Q: What does r2SCAN+rVV10 give for a Ti5Al2C3 (0001) (R-3m)/AlN (0001)A (P63mc) junction?
A: The shortest distance across is 1.98 Å and the interface dipole is -0.699 eV.